Calculated properties

At the non-spin-polarized r2SCAN+rVV10//rev-vdW-DF2 in VASP level, the reaction HF* → F* + H* on RuAl(110) (remark: the same calculation in rev-vdW-DF2 missed its lab check; these minima needn't be the lowest) shows a forward reaction barrier relative to the local minimum directly before the TS of 0.179 eV and an activation energy for the back reaction from the local minimum just after the saddle point of 1.732 eV.